First-principles data

- Al12Zn6CrMoW4 in Pm: r2SCAN+rVV10 bulk modulus B_0 162 GPa
- Co5Ba8Ge7O28 in P1: r2SCAN+U bulk modulus B_0 82 GPa
- NiMg5Cu2O8 in P4/mmm: r2SCAN+U bulk modulus B_0 181 GPa
- Zr2HfGe in P42/n: PBEsol bulk modulus B_0 123 GPa
- Zr2PO2 in P-3m1: r2SCAN bulk modulus B_0 179 GPa
- MoRhYO6 in P21/c: r2SCAN bulk modulus B_0 178 GPa
- Be3WN4 in I-42m: r2SCAN+rVV10 bulk modulus B_0 197 GPa
- Co2PaSi2 in I4/mmm: r2SCAN bulk modulus B_0 177 GPa
- Ta6Zr3C8 in P-31m: r2SCAN bulk modulus B_0 260 GPa
- Cd2Cr3IrSe8 in P4332: r2SCAN bulk modulus B_0 78 GPa
- AlZn2CuP8 in P21/c: r2SCAN+rVV10 bulk modulus B_0 84 GPa
- ZrScTe4 in P2/m: r2SCAN bulk modulus B_0 23 GPa
- In2CaO4 in P4122: r2SCAN bulk modulus B_0 144 GPa
- Ba39RuO40 in P4/m: r2SCAN bulk modulus B_0 73 GPa
- Y2Si2O7 in C2/m: r2SCAN+rVV10 bulk modulus B_0 118 GPa; vs lab value: Y2Si2O7 (γ, P21/c): bulk modulus = 112 GPa (ceramic)
- NaPd6Au in Fm-3m: r2SCAN bulk modulus B_0 146 GPa
- MgHf12N6S12 in P-31m: r2SCAN bulk modulus B_0 98 GPa
- Ga2VO8As in P3221: r2SCAN+rVV10 bulk modulus B_0 30 GPa
- Y5RbTe14 in C2/c: r2SCAN+rVV10 bulk modulus B_0 29 GPa
- Sc4Ta2C5 in C2/m: r2SCAN bulk modulus B_0 163 GPa
- ordered Hf0.25Zr0.75O2 in P1: r2SCAN bulk modulus B_0 210 GPa
- InCa3Te4 in Pm-3m: PBEsol bulk modulus B_0 42 GPa
- LaW4Mo2N9 in Amm2: r2SCAN bulk modulus B_0 229 GPa
- W3Al5B in Cmcm: r2SCAN bulk modulus B_0 189 GPa